DFT results

With HSE06+D3(BJ), we obtain for SbP3O4F4 (P1) (on the lattice of AsP3O4F4) (remark: doubtful: it relaxed to a cell whose proportions differ from the given one's by over 8%) a theoretical energy band gap of 4.8 eV.
With HSE06, we obtain for Sc5AuS8 (F-43m) (on the lattice of Sc5AgS8) a theoretical energy band gap of 1.8 eV.
As measured, SiO2 (phase not stated) has a band gap of 9.0 eV (indirect). Calculations on SiO2 (Ibam) with GW (G0W0 from r²SCAN) yield a theoretical energy band gap of 8.8 eV.
With HSE12, we obtain for Zr2Ru3PtSi3 (Amm2) a theoretical energy band gap of 0.0 eV.
Calculations on LaSbO4 (I41/a) with r2SCAN yield a theoretical energy band gap of 3.5 eV.
Calculations on Al4NP2Sb (P-4m2) (+1.6% biaxial strain in the (110) plane) with r²SCAN+SOC yield a theoretical energy band gap of 0.4 eV.
With GW (G0W0 from HSE06), we obtain for AuAlS2 (R-3m) a theoretical energy band gap of 2.7 eV.
With HSE06, we obtain for NiPd5GeSi2 (Amm2) a theoretical energy band gap of 0.0 eV.
With HSE06, we obtain for Au3Ga2 (P-3m1) a theoretical energy band gap of 0.0 eV.
With DD-PBE0, we obtain for Li2Pb2Se3 (C2/m) a theoretical energy band gap of 1.2 eV.
Calculations on AgH3N3C3O3Cl (R3m) with AM05 yield a theoretical energy band gap of 4.0 eV.
With HSE06, we obtain for CaY2InO (P4/mmm) a theoretical energy band gap of 0.0 eV.